DFT results

Q: What does r2SCAN+SOC give for neutral V_Cs in Cs2TaBr6 (Fm-3m) (36-atom cell, from the pure elements)?
A: The defect formation energy is 2.73 eV.

Task: estimate the PET-OMat-S (machine-learned potential) result for neutral Al_Ti in TiCrAl6 (P4/mmm) (32-atom cell, from the pure elements).
Answer: defect formation energy 2.42 eV

Q: What does PET-OMat-S (machine-learned potential) give for neutral V_In in CaIn2Bi (P4/mmm) (32-atom cell, from the pure elements)?
A: The defect formation energy is 0.45 eV.

Task: estimate the r2SCAN+SOC result for neutral V_Ga in BaCaGa2Si2 (P63/mmc) (36-atom cell, from the pure elements).
Answer: defect formation energy 1.50 eV